Calculated properties

rhombohedral ZnPbF₆ (R3̄), uniaxial strain ε = +1% along [11̄00] | G0W0+BSE | lowest direct exciton binding energy 1.000 eV | index of refraction n at a wavelength of 589 nm accounting for electron-hole attraction 1.582
monoclinic ordered K₁.₅Rb₀.₅AgBi (Pm) | LC-ωPBE (remark: without LO-TO splitting) | maximum zone-center phonon frequency (no LO-TO splitting) 183 cm-1
orthorhombic TiNi (Pmma), constrained to the TiPd lattice | r²SCAN+rVV10 | electronic density of states near the Fermi level (within about 0.2 eV) 1.130 states/eV per atom | Fermi-surface average of vF 2.567 10⁵ m/s
tetragonal TiGeO₄ (I4̄m2), under biaxial strain of -3% in the (001) plane | HSE06 | perpendicular strain ε⊥ along the (001) normal 3.791 %
monoclinic Ti₃Mo₂WB₆ (C2) | HSE06 | V/N 10.1 Å^3/atom
rhombohedral CrB₃ (R3̄m) | PET-OMAD-S (machine-learned potential) | C44 231.2 GPa | Poisson's ratio νH in the Hill approximation 0.241 | longitudinal wave velocity of the polycrystalline aggregate 10.25 km/s | shear sound speed (polycrystalline) 5.987 km/s | θD from elastic constants 1000 K
monoclinic ordered InTe₀.₂₅Se₀.₂₅S₀.₅ (Cm) | HSE06+D3(BJ) | V/N 28.6 Å^3/atom
pyrochlore Lu₂Hf₂O₇ (Fd3̄m) | MACE-MPA-0 (machine-learned potential) (remark: without LO-TO splitting) | maximum zone-center phonon frequency (no LO-TO splitting) 800 cm-1
Cu5AgSi (P4/mmm), on the lattice of Pd5AgSi | r2SCAN | basal-plane ρe-ph at 300 K 16.00 μΩ·cm | phonon-limited electrical resistivity ρc at 300 K 17.12 μΩ·cm | electron-phonon coupling parameter 0.655 | electronic MFP λe (T = 300 K) 6.241 nm
monoclinic MnFeCo₂Ni₆ (Pm) | LDA (remark: doubtful: it includes the strain energy of another functional's geometry) | alloy formation enthalpy from the R3m parent compounds FeCoNi₃ and MnCoNi₃ -4.867 meV/atom
monoclinic Mg₃Zn₃S₂Te₃Se (Cm), uniaxial strain ε = -1% along [010] | PBEsol | V/N 25.9 Å^3/atom
trigonal BaLaPd₂Sb₂ (P3̄m1) | HSE06 | formation energy per atom -1.26 eV atom⁻¹
tetragonal FrRb₂TaO₄ (I4̄2m), constrained to the FrK₂TaO₄ lattice | PET-MAD-S 1.6 (machine-learned potential) | lowest ω_opt(Γ) (< 0 if imaginary) -68.79 cm-1
tetragonal Mg₂PdNi (P4/mmm) | r2SCAN | electronic density of states near the Fermi level (within about 0.2 eV) 0.349 states/eV per atom
monoclinic PbSi₃ (C2/m) | r²SCAN+rVV10 | electronic density of states near the Fermi level (within about 0.2 eV) 0.070 states/eV per atom
tetragonal Sn₂PbSi (I4̄2d), uniaxial strain ε = -1% along [110] | r2SCAN | unit-cell edge length a 6.362 angstrom | c-axis length 12.69 angstrom | theoretical density 6.114 g cm⁻³ | mean nearest-neighbour (NN) spacing 2.687 angstrom | shortest bond length from Sn to its first coordination sphere 2.618 angstrom | d_max from Sn to its first coordination shell 2.902 angstrom
hexagonal Sb2Te (P-3m1), +1.5% biaxial strain in the (10-10) plane, other dimensions held | rVV10 | lowest ω_opt(Γ) (< 0 if imaginary) 21.25 cm-1
trigonal Ba₂TiMnSe₆ (P3̄m1), under biaxial strain of +0.75% in the (0001) plane | SevenNet-l3i5 (machine-learned potential) (remark: not the ground state) | energy relative to the unstrained structure 0.613 meV/atom | average in-plane stress (tensile positive) 0.493 GPa
ZrZnGa2 (P4/mmm) | PET-OMat-S (machine-learned potential) | bulk modulus K 98 GPa
orthorhombic Mo₂Ru₂CoIrSi₆ (Fmm2), shear strain of +3.6% between the [010] and [001] directions | PET-OMAD-S (machine-learned potential) (remark: without LO-TO splitting) | maximum zone-center phonon frequency (no LO-TO splitting) 380 cm-1
C5P4 (R3c), at 1.5 GPa | r²SCAN+D3(BJ) | unit-cell edge length a 9.439 angstrom | c-axis length 13.03 angstrom | theoretical density 1.823 g cm⁻³ | mean nearest-neighbour (NN) spacing 1.507 angstrom | shortest bond length from P to its first coordination sphere 1.544 angstrom | d_max from P to its first coordination shell 1.546 angstrom
Ti3GaC (Cmcm), -2.4% uniaxial strain along [001] | r2SCAN | V/N 13.9 Å^3/atom
cubic Y₃ZrO (Pm3̄m) | OFR2 | formation energy per atom -1.12 eV atom⁻¹
tetragonal Ga₃P₂As (P4̄m2) | r2SCAN | V/N 21.0 Å^3/atom